DFT results

Task: estimate the CCSD(T)//ωB97X-D3(BJ) result for electron-impact ion-pair formation from gas-phase RuF2 giving RuF⁺ and F⁻ (remark: not checked against measurements).
Answer: thermochemical threshold E_th(0 K) 10.13 eV

Q: What does LDA give for t-phase Hf0.5Zr0.5O2 (P42/nmc) with 12.5% Fe (cation-site basis) and 3.12% compensating O vacancies (O-site basis) (fully relaxed, single Hf14Zr14Fe4O62 SQS) (remark: not checked against measurements; the tetragonal cell is distorted, and is tetragonal only on average)?
A: The min(a_pc, b_pc, c_pc) is 5.009 Å, the length of the middle pseudocubic axis is 5.032 Å and the maximum pseudocubic lattice parameter is 5.088 Å.

Task: estimate the r2SCAN+rVV10 result for a 5-atom Pt cluster on Mo(110) (lowest form found, unreacted with the surface) (remark: this method missed its lab check).
Answer: energy gain per atom on clustering of isolated adatoms (positive if clustering is favorable) 0.18 eV, detachment energy of one atom to an isolated adatom 0.32 eV, formation energy per atom with respect to bulk metal -0.74 eV, energy released per atom on forming the adsorbed cluster from free gas-phase atoms (positive if exothermic) 6.85 eV and splitting energy into 3-atom + 2-atom adsorbed clusters 0.53 eV

Q: What does HSE06 give for Si substitutional at the S site of freestanding single-layer 1T-HfS2 (remark: a charge is only barely stable; such values missed their lab check)?
A: The ε(2-/-) − E_v is 2.10 eV, the E_c − ε(2-/-) is 0.08 eV and the (-1/-2) transition level referenced to vacuum is -4.95 eV.

Q: What does r2SCAN+rVV10 on rescaled PBEsol geometries give for the [1-210] step (for a miscut toward (10-10)) on the (10-11) surface of Ru (P63/mmc, #194) (single-height step modelled by the stepped (20-21) surface without reconstruction, terraces 8.5 Å across ending in two closely spaced planes, edge termination ranked second in stability by PBEsol, whose most undercoordinated atom is 6-coordinate Ru) (remark: this method missed its lab check; run without spin, though a magnetic state lies lower; depends on the convention for the terraces' area, here their perpendicular projection)?
A: The E_step per period along the step is 817 meV and the formation energy per unit length of step edge is 302.6 meV/Å.

Q: What does r2SCAN+rVV10 give for the reaction O-H* + MoO2Cl2 → O-MoO2Cl* + HCl at a full inhibitor layer of trimethoxy(propyl)silane (bound by Si(nPr)(OMe)3 + H* → SiC5H13O2* + CH4O; 2.5 per nm²), less one molecule per cell, on amorphous HfO2 surface with an OH density of 6.7 nm⁻² (in-plane cell area 1.19 nm²) (remark: not checked against measurements; an unconfirmed saddle; one patch of a glass that a learned potential made)?
A: The TS energy relative to separated reactants is -0.70 eV, the E_TS − E_IS, with the adsorbed state as initial state (IS) is 0.82 eV and the change in transition-state energy on inhibition, inhibited minus uninhibited, most favourable site on each surface is 0.42 eV.

Q: What does r2SCAN on r2SCAN+rVV10 geometries give for 2H-WS2 (P63/mmc) with As on 2.08% of the S sites (7.7×10²⁰ cm⁻³) (bulk layered crystal, periodic array of neutral dopants, at the undoped r2SCAN+rVV10 lattice) (remark: not checked against measurements)?
A: The spin-orbit correction to the Fermi level's depth below the valence band maximum of the undoped host with rigid bands at the same hole density is -0.001 eV.

Q: What does RPBE on rescaled rev-vdW-DF2 geometries give for Si-terminated MnP-type RhSi(011) with one Si atom replaced by In at a depth of 4.2 Å (axes chosen so that b < a < c) (remark: the same calculation in rev-vdW-DF2 missed its lab check on pure metals)?
A: The substitutional incorporation energy (In source: gaseous InH3 minus 3/2 H2, Si sink: crystalline Si) is 0.43 eV.

Task: estimate the ωB97M-V/SMD//B3LYP-D4 result for the aqueous cleavage of the Al-O bond of [Al(OH)3-OSi(OH)3]⁻ (a cluster model of a silicate of Al) by H3PO4 (3 further explicit waters, etchant at 1 mol/L, a path on which the metal first binds the new group) (remark: this method missed its lab check; the metal has fewer neighbors than in many solids, so may react far more easily than its film; the metal may hold too few waters; ωB97M-V's barriers on metals are below measured ones; forms with a further bridge, which can be much lower, were left out).
Answer: free energy of activation ΔG_act (25 °C, max. rise from reactants or any prior minimum) 44.1 kJ mol⁻¹ and lg(k/s⁻¹) per bond from Eyring theory at 25 °C and c(etchant) = 1 mol/L 5.1

Task: estimate the r2SCAN result for the (0001) SiO2 surface (P3121, #152) (α-quartz structure, 16.2 Å slab, cut between atomic planes 0.54 Å apart, with O outermost on both sides, reconstructed in a cell of 4.91 × 8.51 Å, for the Si atom 0.72 Å below the outermost atom) (remark: may depend on the slab's thickness; the slab may have begun to change phase, so it may depend on the thickness).
Answer: partial charge from Bader analysis 3.26 e and shortest silicon-oxygen distance 1.609 Å

Task: estimate the CCSD(T)//PBE0-D3(BJ) result for the gas-phase reaction BiCl2(SH) → BiCl2 + SH (remark: not checked against measurements).
Answer: bond dissociation enthalpy at 298 K 220.8 kJ mol⁻¹

Q: What does rev-vdW-DF2 give for an ordered monolayer of the thiol C4H10S (R-SH → RS* + ½ H2, R = butyl) on (111) face of bare rhodium (5.36 molecules/nm², 1 per cell) (remark: this kind of calculation missed its lab check)?
A: The monolayer thickness (top atom of the uncoated surface to top atom of the molecules, excluding H) is 7.1 Å.

Q: What does r2SCAN give for an O atom (neighbours Zn at 1.84 Å (which has 4 O), Ga at 1.92 Å (5 O), Ga at 1.93 Å (5 O); 2.4 Å from the defect) at interstitial H (charge -1; as H on metal; nearest metals Ga at 1.6 Å, Ga at 2.5 Å, In at 2.7 Å, Ga at 2.9 Å and Ga at 3.4 Å) in amorphous oxide with a metal composition of In:Ga:Zn = 1:4:1 (remark: such values missed their lab check; a learned potential made the glass; usually not the lowest form at this charge)?
A: The nuclear quadrupole coupling constant C_Q of ¹⁷O is 5.27 MHz and the EFG asymmetry parameter η is 0.23.

Task: estimate the PBEsol result for (Mg + W)-doped rutile TiO2 (8-f.u. cell, Ti sites substituted with 1 Mg and 1 W) (space group P1, lowest-energy configuration sampled, fully relaxed at zero pressure, a ≤ b in the parent rutile frame) (remark: the same calculation in r2SCAN+rVV10 missed its lab check; the cell is polar, so this may be a frozen ferroelectric's response; undoped rutile TiO2 comes out much too soft).
Answer: frequency of the soft mode polarized along a 92 cm⁻¹, wavenumber of the soft transverse optical phonon polarised along b 92 cm⁻¹, ω_soft (E ∥ c) 112 cm⁻¹, soft-mode fraction of the ionic dielectric tensor component ε_ion,aa 0.14, proportion of the ionic dielectric response along b arising from the soft phonon 0.17 and soft-mode fraction of the ionic dielectric constant along c 0.42

Q: What does DD-PBE0 on HSE06 geometries give for a vacancy of O next to interstitial H in hexagonal La2O3 (P-3m1) (charge -2, spin 3/2, on the O site with 4 La at a mean 2.39 Å, about C3v symmetry, nucleus: La with 1 H at 2.33 Å and 6 O at 2.37 to 2.90 Å, 3.78 Å from the atom with the most spin, mean of 3 alike) (remark: hardly checked against measurements for such a metal; the ground state is unsure; the orbital term is left out, and may be large; the isotropic part lacks core polarization)?
A: The isotropic hyperfine constant a_iso of ¹³⁹La is 69.6 MHz and the ¹³⁹La dipolar hyperfine term A_dip (A∥ = A_iso + 2A_dip) is 5.87 MHz.

Q: What does PBEsol on HSE06 geometries give for the Zn_{Si}–Ge_{Si} center in Si (charge 0, spin 1, about Cs symmetry, nucleus: Zn with 3 Si at 2.33 to 2.44 Å and 1 Ge at 2.50 Å, part of the defect, 2.5 Å from the atom with the most spin) (remark: the ground state is unsure; the isotropic part lacks core polarization)?
A: The a_iso(⁶⁷Zn) is -3.68 MHz and the ⁶⁷Zn anisotropic hyperfine constant b (A∥ = a + 2b) is -3.55 MHz.

Task: estimate the PBEsol on r2SCAN geometries result for substitutional In solute on the B site at a coherent (111) twin boundary in BN (F-43m, #216) (rotation twin, q = 0) (remark: not checked against measurements).
Answer: segregation energy at the site closest to the fault plane (negative = bound) -0.225 eV and segregation energy at the lowest-energy site near the fault (negative = bound) -0.292 eV

Task: estimate the HSE06 on r2SCAN+rVV10 geometries result for the 180° domain wall on the (10-10) plane in wurtzite CuBr (IDB*, zigzag orientation, biaxial strain ε = -3% in the plane normal to [0001]) (remark: not checked against measurements; a lower form on the path isn't counted).
Answer: domain wall formation energy (DWE) 156.8 mJ/m²

Q: What does r2SCAN-D4/SMD//B3LYP-D4 with no outer waters give for [Co(H2O)6]³⁺ + H2PO4⁻ ⇌ [Co(H2PO4)(H2O)5]²⁺ + H2O in water (ligand, in any protonation state: phosphate) (remark: the same calculation in ωB97M-V/SMD missed its lab check; the method's mean absolute error on like measurements is 8.8 log units)?
A: The binding constant expressed as log10 K at 25 °C is 13.4.

Task: estimate the HISS result for O vacancy with added S near the amorphous SiO2/amorphous InGaZnO4 interface (model 2) (6.6 Å deep in a-InGaZnO4, measured from interface 1) (remark: one site in one model; shallow levels aren't counted).
Answer: energetically favored charge state with the Fermi level at the top of the valence band of amorphous InGaZnO4 2 e and equilibrium charge state at E_F = E_C in a-InGaZnO4 0.00 e

Task: estimate the HSE06 on r2SCAN geometries result for a Ga atom (bonded to 4 O at 1.83 to 1.88 Å) (the higher in coupling of 2 such) in amorphous InGaZnO4 (cooled at 3 K/ps) (defect-free, quenched sample 8) (remark: such values missed their lab check; a learned potential made the glass).
Answer: ⁷¹Ga C_Q 12.4 MHz

Q: What does ωB97M-V/SMD//B3LYP-D4 give for the aqueous cleavage of the Si-O bond of Si(CH2SiH3)(OH)2-OSiH3 (a cluster model of a low-k film or a silane's monolayer) by water (in neat water with 3 additional explicit waters, associative route) (remark: this method missed its lab check; the change with temperature is unreliable)?
A: The free energy of activation ΔG_act (80 °C, max. rise from reactants or any prior minimum) is 113.1 kJ mol⁻¹, the log10(k_Eyring/s⁻¹) per bond at 80 °C in pure water is -3.9, the free energy of activation ΔG_act (160 °C, max. rise from reactants or any prior minimum) is 129.4 kJ mol⁻¹ and the log10(k_Eyring/s⁻¹) per bond at 160 °C in pure water is -2.6.

Task: estimate the r2SCAN result for Ru on Al's site in wurtzite AlN (P63mc) (net spin 1 μB at charge 0 and 2 μB at charge -1) (remark: the spin is unsure; from an extrapolated curve; such barriers missed their lab check, and real ones can be far lower).
Answer: classical thermal barrier for hole capture from the 1D configuration-coordinate model, starting charge state -1 2.13 eV

Q: What does HSE06 give for wurtzite AlN with Zn on 8.33% of the cation sites and O on 8.33% of the anion sites (fully relaxed, single Al44Zn4N44O4 SQS)?
A: The ε_⊥^S (static, E ⊥ c) is 7.88 and the clamped static relative permittivity along the c axis is 9.28.

Task: estimate the r2SCAN+rVV10 result for H2 adsorbed on amorphous Al2O3 with 7.2 OH per nm², carrying the product of O-H* + RuO4 → O-RuO3(OH)* (in-plane cell area 1.11 nm²) (remark: one patch of a glass that a learned potential made; the slab has a lower form).
Answer: minimum adsorbate–surface H–H distance 2.09 Å and net charge of the adsorbed molecule by Bader charge analysis 0.01 e

Q: What does CCSD(T)//ωB97X-D3(BJ) give for the gas-phase dissociative electron attachment e⁻ + CoF(CO) → CoF⁻ + CO (remark: not checked against measurements)?
A: The thermochemical threshold E_th(0 K) is 0.47 eV.

Task: estimate the scalar-relativistic PBE0 result for the B + Pd system (two neutral atoms in free space) (lowest state identified, atoms colliding head-on, vs. initial relative kinetic energy) (remark: not checked against measurements).
Answer: classical turning point at 1 eV 1.327 Å, classical turning point at 3 eV 1.272 Å, classical turning point at 10 eV 1.151 Å, classical turning point at 30 eV 0.989 Å, classical turning point at 100 eV 0.786 Å and classical turning point at 300 eV 0.588 Å

Q: What does r2SCAN give for Cl on O's site next to Ge on Zr's site in monoclinic ZrO2 (P21/c) (charge +1, on the O site with 3 Zr at 2.05 to 2.16 Å) (remark: such values missed their lab check)?
A: The O 1s E_B(defective) − E_B(pristine) in the initial-state picture for an atom 5.2 Å from the defect centre is 0.34 eV and the O 1s E_B(defective) − E_B(pristine) in the initial-state picture for an atom 5.4 Å from the defect centre is 0.36 eV.

Task: estimate the ωB97M-V/C-PCM//B3LYP-D4 result for the reaction in which aqueous peracetic acid oxidizes the silicon–hydrogen bond of the SiH(GeH3)2-H cluster model for SiGe (microsolvated by 3 additional waters, 1 mol/L etchant, concerted oxidation) (remark: this method missed its lab check; probably too high, as this functional overestimates saddles with a long O-O bond).
Answer: Gibbs energy barrier at 25 °C measured from the free reactants (Si-H and O-O bond scission, Si-O and H-O bond formation, transfer of 2 H) 158.4 kJ mol⁻¹

Q: What does DD-PBE0 on HSE06 geometries give for Na on Ga's site in wurtzite GaN (P63mc) (charge +1, spin 3/2, about C3v symmetry, nucleus: Ga with 4 N at 1.94 to 1.95 Å, 3.45 Å from the atom with the most spin, mean of 3 alike) (remark: the sign means little, as η is near 1)?
A: The C_Q(⁶⁹Ga) is 2.16 MHz.

Task: estimate the r2SCAN result for an O atom (bonded to 3 In and 1 Zn at 1.99 to 2.28 Å) in amorphous oxide with a metal composition of In:Ga:Zn = 4:2:3 (defect-free, melt-quenched sample 4) (remark: such values missed their lab check; a learned potential made the glass).
Answer: nuclear quadrupole coupling constant C_Q of ¹⁷O 2.10 MHz and EFG asymmetry parameter η 0.71

Task: estimate the LAK on r2SCAN geometries result for an O atom (bonded to 4 In; 3.79 Å from the defect) at an O vacancy holding one H (charge +1; as H on metal; the missing O was bonded to 4 In; nearest metals In at 2.0 Å, In at 2.4 Å, In at 2.5 Å, In at 2.6 Å and In at 3.2 Å) in indium gallium oxide (amorphous, 3 In per 1 Ga) (remark: such values missed their lab check; a learned potential made the glass).
Answer: nuclear quadrupole coupling constant C_Q of ¹⁷O -1.79 MHz